Simulation summary

Crystal	System	Functional	Remark	Result
the reaction Ir(C2H4)2(Cp)* → Ir(cyclo[CCHCHCHCH])(C2H4)2* + H* on Ir(111) precovered with 5.6 NH per nm²	1.61 nm² cell	rev-vdW-DF2	counts from the reactant's rearranged layer; the search may have missed a lower arrangement of the layer	TS C···H distance (bond cleavage) 1.47 Å; modulus of the imaginary harmonic frequency of the transition structure on a rigid slab 705 1/cm; net adsorbate charge at the transition state from Bader analysis -0.09 e; zero-point vibrational energy correction to the forward reaction barrier -0.18 eV
the gas-phase oxidative addition WCp2 + HCl → WHCp2Cl	-	transition-state theory with Eckart tunneling on PW6B95-D3(BJ)//ωB97X-D3(BJ)	the same calculation in ωB97M-V missed its lab check on rates; needs a change of spin, so may be far slower; overstated, as the saddle lies below the reactants; may be far slower at low pressure; strong spin-orbit coupling is left out	log10 of the high-pressure-limit rate constant (cm³ molecule⁻¹ s⁻¹) for the triplet pathway at 100 °C -10.5; log10 of the high-pressure-limit rate constant (cm³ molecule⁻¹ s⁻¹) for the triplet pathway at 200 °C -11.0; log10 of the high-pressure-limit rate constant (cm³ molecule⁻¹ s⁻¹) for the triplet pathway at 300 °C -11.2; log10 of the high-pressure-limit rate constant (cm³ molecule⁻¹ s⁻¹) for the triplet pathway at 400 °C -11.4
a free-standing (100) film of 4 cation layers cut from polar orthorhombic (Pca21) ZrO2	polar axis c, with 2 H2O taken up on each face per 26 Å² cell	HSE06 on r²SCAN+rVV10 geometries	the same calculation in r2SCAN+rVV10 missed its lab check; the bare film is only metastable	reaction energy per H2O taken up by the bare film (negative if exothermic) -1.418 eV
a-InGaZnO (In:Ga:Zn = 1:4:1)	O atom (bonded to 2 In, 1 Ga and 1 Zn at 1.92 to 2.27 Å), sample 7, generated by quenching, no defect introduced	r2SCAN	such values missed their lab check; a learned potential made the glass	¹⁷O QCC (C_Q) -3.61 MHz; EFG tensor asymmetry 0.69
interstitial C near the interface of amorphous Al2O3 on amorphous InGaZn4O7	1.8 Å into the amorphous InGaZn4O7 from interface 1, bonded to 3 O at charge +4, bonded to 1 O + 2 Zn at charge 0, Fermi level at the VBM of amorphous InGaZn4O7, against graphite	HSE06	one site in one model; a lower electronic state wasn't relaxed; not checked against measurements	formation energy of the 0 charge state 4.85 eV
polar Pca2₁ phase of ZrO2 with 12.5 cat.% Gd and compensating vacancies on 3.12% of O sites	epitaxial constraint: polar phase (111), biaxial strain 0%, orientation of lowest energy for this phase, 1 SQS, Zr28Gd4O62	PBEsol	not checked against measurements; a more distorted form of the stress-free polar phase is lower	energy referenced to the polar Pca21 film 0.0 meV per formula unit
4-atom In cluster on the clean TiSi2 (C54) (001) surface	most favorable adsorption geometry found, cluster unreacted with the surface	RPBE	the same calculation in r2SCAN+rVV10 missed its lab check; the thin slab distorts; the surface is metastable, as it has a lower form	mean adsorption energy per atom relative to free atoms (positive = exothermic) 2.08 eV
aminated monoclinic HfO2(001), with 3.8 bridging NH2 and 3.8 bridging OH per nm², then modified (added HF: 0.9 per nm²)	recoil ejection of Hf(NH3) from the surface, Hf(NH3) pushed outward along the surface normal as a whole, 5 Hf-O and 1 Hf-F bonds to the substrate, Hf 2.72 Å under the highest atom, 1.06 nm² surface cell, 0 K	r²SCAN molecular dynamics	not checked against measurements; may be off, as the trajectory didn't conserve energy well; it passes close to another atom; the threshold for a recoil of one of its atoms alone could be quite different	recoil threshold Eth, Hf removed as HfFO(OH) 18.9 eV